{"compound": "GaAl3P4", "space_group": "Cc", "method": "PET-OMat-S (machine-learned potential)", "formation energy per atom [eV/atom]": -0.6}
{"compound": "monoclinic KO3Cl", "space_group": "P2_1/m", "system": "neutral Cl vacancy, 40-atom supercell", "method": "PBEsol", "mean outward displacement of first-shell atoms from the defect site [Å]": -0.526, "displacement d_max of the most displaced host atom [Å]": 1.338}
{"compound": "MgAu2Al", "space_group": "P6_3/mmc", "system": "Sn incorporated on the Al sublattice, 1 in every 8 substituted", "method": "PBEsol", "electronic DOS in a window of about ±0.4 eV centered on the Fermi energy [states/eV per atom]": 0.234}
{"compound": "ScAlAs2", "space_group": "R-3m", "method": "vdW-DF", "electronic DOS in a window of about ±0.4 eV centered on the Fermi energy [states/eV per atom]": 0.192}
{"compound": "BaSrSbVO6", "space_group": "Pm", "method": "PET-OMat-S (machine-learned potential)", "remark": "doubtful: it relaxed to a cell whose proportions differ from the given one's by over 8%", "incompressibility [GPa]": 71}
{"compound": "Ru2Ni (11-20)", "space_group": "P-3m1", "system": "6.6 Å thick", "method": "PBEsol", "γ_surf [J/m²]": 2.9}
{"compound": "tantala (010)", "space_group": "Cmmm", "system": "6.6 Å thick", "method": "PBE", "VBM depth below vacuum [eV]": 5.6}
{"compound": "Sc4AlInN6", "space_group": "Pm", "method": "LDA", "V/N [A^3/atom]": 11}
{"compound": "LaTi3Si4", "space_group": "Pm", "system": "Sb incorporated on the Si sublattice (site 3 of 4), 25% Sb doping", "method": "MS2", "electronic DOS in a window of about ±0.4 eV centered on the Fermi energy [states/eV per atom]": 0.604}
{"compound": "InGa3Al4P6As2", "space_group": "Cm", "method": "PBEsol", "m_h* (harmonic average over directions) [m0]": 0.235}
{"compound": "In3PAsSb", "space_group": "P3m1", "method": "PBEsol", "remark": "doubtful", "elastic stiffness coefficient c44 [GPa]": 21.81, "Hill-averaged Poisson ratio": 0.321, "empirical Vickers hardness estimate [GPa]": 3.236, "longitudinal sound velocity v_l (polycrystalline) [km/s]": 3.877, "S-wave velocity of the polycrystalline material [km/s]": 1.992, "Debye temperature (elastic) [K]": 215.4}
{"compound": "rocksalt silver iodide (110)", "system": "6.3 Å thick", "method": "PBEsol", "γ_surf [J/m²]": 0.3}
{"compound": "MgAl (10-10)", "space_group": "R-3m", "system": "5.3 Å thick", "method": "PBE", "E_vac − E_F [eV]": 3.9}
{"compound": "MgAlB4 (100)", "space_group": "Immm", "system": "4.6 Å thick", "method": "r²SCAN", "E_vac − E_F [eV]": 4.7}
{"compound": "Nb2Cr2CN", "space_group": "P4mm", "method": "r²SCAN", "formation energy per atom [eV/atom]": -0.6}
{"compound": "MnP-type chromium phosphide (100)", "system": "10.7 Å thick", "method": "PET-OMat-S (machine-learned potential)", "γ_surf [J/m²]": 2.5}